Crystal & Space group & Functional & Result \\
\hline
La$_{4}$Au$_{2}$Bi & I-42d, #122 & r²SCAN+rVV10 & density 8.86 g/cm^3; energy relative to competing phases 89 meV atom⁻¹; cohesive energy per atom 4.68 eV per atom; electronic DOS g(E$_{F}$) 0.99 per eV per atom \\
Th$_{2}$TeSe$_{3}$ & Pmn2$_{1}$, #31 & r²SCAN+rVV10 & ΔE$_{f}$ -1.91 eV per atom \\